The (100) surface of Sc4O3Se2S in C2 (8.8 Å film) was studied in r2SCAN+D3(BJ) (remark: doubtful: the cells may differ in a second way, such as a distortion that only some of them made, so their differences needn't come from the stated change), where its surface energy per unit area equals 0.5 J/m^2.